Simulation summary

TmNi2Si2 [I4/mmm]
functional: DFT (PBE)
largest atomic spin magnetic moment: 1.412 μ_B

GdYN$_{2}$ [P$\bar{6}$m2], at 15 GPa
functional: revPBE
largest atomic spin magnetic moment: 6.880 μ_B